Calculated properties

Compound & Space group & System & Theory & Remark & E_vac − EF [eV] \\
\hline
MnNiS4 & C2/m & sheet, 2 layers & r2SCAN+rVV10 & - & 5.95 \\
hexagonal scandium zinc telluride Sc6ZnTe2 & #189 & (10-10) slab, 20.0 Å film & LDA & - & 3.58 \\
tetragonal V-Cr compound V5Cr3 & #123 & (110) slab, 6.1 Å film & r2SCAN+rVV10 & - & 4.94 \\
tetragonal Sc-Ru-Ni compound Sc3Ru2Ni & #123 & (110) slab, 4.5 Å film & r2SCAN & - & 3.95 \\
AlB2-type YB2 & #191 & (10-11) slab, 6.8 Å film & HSE06 & - & 3.38 \\
zirconium arsenide Zr3As2 & - & (001) surface slab, about 10 Å thick, with Ta for the outermost Zr & HSE06 & - & 4.14 \\
trigonal Y3AsS2 & #164 & (10-10) slab, 10.2 Å film & LDA & - & 3.61 \\
Ru-Cu-Al compound RuCuAl4 & - & (100) surface slab, about 12 Å thick, with Ni for the outermost Al & PBEsol & - & 4.84 \\
hexagonal Pd-In compound Pd3In & #194 & (0001) slab, 6.8 Å film & r2SCAN & - & 4.79 \\
monoclinic AlB7N4P4 & #8 & free-standing 2D crystal, 2 layers & LDA & doubtful: the k-mesh, or the interpolation on it, may be too coarse & 5.28 \\
TiHfCN & P4/mmm & (110) surface, 8.8 Å film & BLYP & - & 2.65 \\
hexagonal InZr4C2S & #187 & (11-20) slab, 6.7 Å film & HSE06 & - & 3.10 \\
orthorhombic Mg-Zn-Al compound Mg3Zn9Al2 & #71 & (010) slab, 9.5 Å film & HSE06 & - & 4.21 \\
orthorhombic Mg-Y-Au compound Mg2YAu & #63 & (010) slab, 15.2 Å film & r2SCAN+SOC & - & 2.94 \\
monoclinic Ca-Pt-Ga compound Ca3Pt4Ga2 & #12 & (110) slab, 7.8 Å film & mTASK & - & 2.66 \\
trigonal Ti4CP2N & #164 & (11-20) slab, 7.8 Å film & HSEsol & - & 4.13 \\
ScFeCo2Sb2 & Pmn21 & (010) surface, 8.2 Å film & HISS & doubtful & 3.53 \\
platinum silicide PtSi & - & (110) surface slab, about 8 Å thick, with Al for the outermost Si & HSE06 & - & 4.42 \\
trigonal iridium nickel antimonide IrNi2Sb6 & #162 & (10-11) slab, 11.3 Å film & r2SCAN & - & 4.70 \\
tetragonal Sr-Ga compound SrGa6 & #125 & (101) slab, 11.9 Å film & HISS & doubtful: the cells may differ in a second way, such as a distortion that only some of them made, so their differences needn't come from the stated change & 3.65 \\
monoclinic Pt-Ni-Zn compound PtNiZn3 & #15 & (010) slab, 13.6 Å film & HSE12 & - & 3.64 \\
trigonal scandium aluminum silicide ScAl2Si2 & #164 & (0001) slab, 18.5 Å film & r2SCAN & - & 4.16 \\
trigonal titanium tungsten aluminum carbide Ti3WAl2C2 & #156 & (11-20) slab, 7.5 Å film & MS-B86bl & - & 3.24 \\
monoclinic Ca-Mg-Rh compound Ca8Mg2Rh & #12 & (001) slab, 13.4 Å film & r2SCAN & - & 2.92 \\